When an O atom (bonded to 2 Ga and 1 Zn; 3.71 Å from the defect) at interstitial H (charge +1; as a hydroxyl; nearest metals Ga at 2.3 Å, Zn at 2.3 Å, Ga at 2.6 Å, Ga at 2.7 Å and Ga at 2.8 Å) in amorphous Ga-Zn mixed oxide with a molar Ga-to-Zn ratio of 5:1 is calculated with r2SCAN (remark: such values missed their lab check; a learned potential made the glass; includes a lasting rearrangement of the glass), the nuclear quadrupole coupling constant C_Q of ¹⁷O is 5.59 MHz and the asymmetry ηQ of the quadrupole coupling tensor is 0.28. We ran LAK on r2SCAN geometries on an O atom (bonded to 2 In and 1 Ga; 3.39 Å from the defect) at an O vacancy with one H 3.1 Å away (charge -1; as H on metal; the missing O was bonded to 3 Ga; the metals nearest to the vacant site are Ga at 1.6 Å, Ga at 2.3 Å, Ga at 2.6 Å, Ga at 3.0 Å and Zn at 3.2 Å) in a-InGaZnO (In:Ga:Zn = 1:4:1) (remark: such values missed their lab check; a learned potential made the glass; it may ionize in a larger cell; metals trap two of the electrons, and in HSE06 such forms are almost never as stable as charge +1; includes a lasting rearrangement of the glass) and found that its nuclear quadrupole coupling constant C_Q of ¹⁷O is 5.29 MHz. When an O atom (bonded to 3 Ga; 2.49 Å from the defect) at interstitial H (charge -1; as a hydroxyl; nearest metals Ga at 2.6 Å, Ga at 2.6 Å, Ga at 2.8 Å, Ga at 2.8 Å and In at 3.0 Å) in amorphous In-Ga oxide (In:Ga = 1:5) is calculated with LAK on r2SCAN geometries (remark: such values missed their lab check; a learned potential made the glass; the structure isn't a minimum in HSE06; metals trap two of the electrons, and in HSE06 such forms are almost never as stable as charge +1; includes a lasting rearrangement of the glass), the nuclear quadrupole coupling constant C_Q of ¹⁷O is 4.06 MHz. When an O atom (bonded to 1 Ga and 2 Zn; 3.31 Å from the defect) at an O vacancy (charge 0; the missing O was bonded to 4 Zn; nearest metals Zn at 1.6 Å, Zn at 1.7 Å, Zn at 1.7 Å, Zn at 2.0 Å and Zn at 3.1 Å) in amorphous Ga-Zn mixed oxide with a molar Ga-to-Zn ratio of 1:5 is calculated with HSE06 on r2SCAN geometries (remark: such values missed their lab check; a learned potential made the glass), the nuclear quadrupole coupling constant C_Q of ¹⁷O is 5.42 MHz. We ran r2SCAN on an O atom (bonded to 4 Zn at 1.88 to 2.02 Å) in amorphous Ga-Zn oxide (Ga:Zn = 1:1) (defect-free, quenched sample 5) (remark: such values missed their lab check; a learned potential made the glass) and found that its nuclear quadrupole coupling constant C_Q of ¹⁷O is 3.48 MHz and its asymmetry ηQ of the quadrupole coupling tensor is 0.28. When an O atom (bonded to 4 In at 2.22 to 2.62 Å) in amorphous In-Zn mixed oxide with a molar In-to-Zn ratio of 5:1 (non-defective cell, melt-quench realization 7) is calculated with HSE06 on r2SCAN geometries (remark: such values missed their lab check; a learned potential made the glass; the sign means little, as η is near 1), the nuclear quadrupole coupling constant C_Q of ¹⁷O is -1.82 MHz. When an O atom (bonded to 3 Ga; 3.08 Å from the defect) at an O vacancy holding one H (charge -1; as H on metal; the missing O was bonded to 3 Ga; nearest metals Ga at 1.9 Å, Ga at 2.1 Å, Ga at 2.4 Å, Ga at 2.7 Å and Ga at 3.4 Å) in amorphous In-Ga oxide (In:Ga = 1:2) is calculated with HSE06 on r2SCAN geometries (remark: such values missed their lab check; a learned potential made the glass; it may ionize in a larger cell; metals trap two of the electrons, and in HSE06 such forms are almost never as stable as charge +1), the nuclear quadrupole coupling constant C_Q of ¹⁷O is 5.19 MHz. We ran HSE06 on r2SCAN geometries on an O atom (bonded to 2 In and 2 Ga; to 1 In and 2 Ga without the defect; 2.55 Å from the defect) at an O vacancy holding two H (charge 0; as two H on metals; the missing O was bonded to 2 In and 2 Ga; nearest metals Ga at 2.0 Å, Ga at 2.0 Å, In at 2.6 Å, In at 2.6 Å and Ga at 3.5 Å) in amorphous In-Ga mixed oxide with a molar In-to-Ga ratio of 2:1 (remark: such values missed their lab check; a learned potential made the glass) and found that its nuclear quadrupole coupling constant C_Q of ¹⁷O is 2.28 MHz.